Calculated properties

[PET-OMat-S (machine-learned potential)] Co3InPbS2 (space group R-3m, No. 166), -3% biaxial strain in the (0001) plane: total energy per atom referenced to zero strain = 17.64 meV/atom, mean in-plane normal stress in the tension-positive convention = -6.275 GPa
[BLYP] ordered In0.5Al1.5O3 (space group Cm, No. 8), -1.6% biaxial strain in the (001) plane: computed minimum vertical band gap = 3.557 eV